Computed values

* Mg$_{2}$Pt$_{9}$In (P4/mmm): r2SCAN 5d-projected local density of states at the Fermi level per eV per platinum atom 0.86, 5s-projected local density of states at the Fermi level per eV per indium atom 0.14, 5p-projected local density of states at the Fermi level per eV per indium atom 0.13
* W$_{2}$Cr$_{3}$Fe (R$\bar{3}$m): r2SCAN 5d-projected local density of states at the Fermi level per eV per tungsten atom 0.85, 3d-projected local density of states at the Fermi level per eV per chromium atom 0.85, 3d-projected local density of states at the Fermi level per eV per iron atom 0.85
* CaSnSb (P4/nmm): r2SCAN+rVV10 3d-projected local density of states at the Fermi level per eV per calcium atom 0.11, 5s-projected local density of states at the Fermi level per eV per tin atom 0.047, 5p-projected local density of states at the Fermi level per eV per tin atom 0.31, 5s-projected local density of states at the Fermi level per eV per antimony atom 0.003, 5p-projected local density of states at the Fermi level per eV per antimony atom 0.32
* La2Ag3Au2 (C2/m): r2SCAN 5d-projected local density of states at the Fermi level per eV per lanthanum atom 1.18, 4f-projected local density of states at the Fermi level per eV per lanthanum atom 0.11, 4d-projected local density of states at the Fermi level per eV per silver atom 0.036, 5d-projected local density of states at the Fermi level per eV per gold atom 0.056
* La$_{3}$PI$_{3}$ (I4$_{1}$32): r2SCAN+rVV10 5d-projected local density of states at the Fermi level per eV per lanthanum atom 1.03, 4f-projected local density of states at the Fermi level per eV per lanthanum atom 0.18, 3p-projected local density of states at the Fermi level per eV per phosphorus atom 0.058, 5p-projected local density of states at the Fermi level per eV per iodine atom 0.058
* LiBaIn (I4/mmm): r2SCAN 5d-projected local density of states at the Fermi level per eV per barium atom 0.59, 5s-projected local density of states at the Fermi level per eV per indium atom 0.015, 5p-projected local density of states at the Fermi level per eV per indium atom 0.77
* Y6AlTe5 (C2/m): r2SCAN+rVV10 4d-projected local density of states at the Fermi level per eV per yttrium atom 0.73, 3p-projected local density of states at the Fermi level per eV per aluminum atom 0.15, 5s-projected local density of states at the Fermi level per eV per tellurium atom 0.004, 5p-projected local density of states at the Fermi level per eV per tellurium atom 0.073
* TaVAl$_{2}$ (I4/mmm): r2SCAN 5d-projected local density of states at the Fermi level per eV per tantalum atom 0.48, 3d-projected local density of states at the Fermi level per eV per vanadium atom 0.99, 3p-projected local density of states at the Fermi level per eV per aluminum atom 0.098
* Y$_{5}$SnSe$_{4}$ (I4/m): r2SCAN+rVV10 4d-projected local density of states at the Fermi level per eV per yttrium atom 0.63, 5s-projected local density of states at the Fermi level per eV per tin atom 0.006, 5p-projected local density of states at the Fermi level per eV per tin atom 0.18, 4p-projected local density of states at the Fermi level per eV per selenium atom 0.068
* SrFe2Al3 (Cmcm): r2SCAN 4d-projected local density of states at the Fermi level per eV per strontium atom 0.44, 3d-projected local density of states at the Fermi level per eV per iron atom 1.07, 3p-projected local density of states at the Fermi level per eV per aluminum atom 0.22
* BaAu$_{2}$SnSb (I$\bar{4}$m2): r2SCAN+rVV10 5d-projected local density of states at the Fermi level per eV per barium atom 0.38, 5d-projected local density of states at the Fermi level per eV per gold atom 0.092, 5s-projected local density of states at the Fermi level per eV per tin atom 0.038, 5p-projected local density of states at the Fermi level per eV per tin atom 0.50, 5s-projected local density of states at the Fermi level per eV per antimony atom 0.037, 5p-projected local density of states at the Fermi level per eV per antimony atom 0.29
* Sr$_{2}$Pd$_{4}$Ga$_{3}$Al (P$\bar{4}$m2): r2SCAN 4d-projected local density of states at the Fermi level per eV per strontium atom 0.45, 4d-projected local density of states at the Fermi level per eV per palladium atom 0.26, 4s-projected local density of states at the Fermi level per eV per gallium atom 0.078, 4p-projected local density of states at the Fermi level per eV per gallium atom 0.58, 3p-projected local density of states at the Fermi level per eV per aluminum atom 0.66